First-principles data

[TASK] •N≡Ga3 dangling bond with an added F, near the interface of SiO2 on polar-face Al0.25Ga0.75N, 1.1 Å from the SiO2/N-face Al0.25Ga0.75N(000-1) interface (interface 2), on the Al0.25Ga0.75N side (remark: one site in one model; one charge is only metastable; a lower structure may be missing; the passivant also bonds to other atoms; a nearby site is lower; a lower state of another sort isn't counted; the same calculation in HSE06 missed its lab check): +1/0 CTL relative to the Al0.25Ga0.75N VBM = -0.88 eV
[DFT (r2SCAN)] N vacancy near the interface of Si3N4 on the polar faces of Al0.25Ga0.75N, 5.0 Å into the a-Si3N4 layer from interface 1 with the (0001) metal face of Al0.25Ga0.75N, bonded to 3 Si (remark: one site in one model; includes a wider rearrangement of the stack; the same calculation in HSE06 missed its lab check): +1/0 CTL relative to the Al0.25Ga0.75N VBM = 2.04 eV, 0/-1 CTL relative to the Al0.25Ga0.75N VBM = 2.77 eV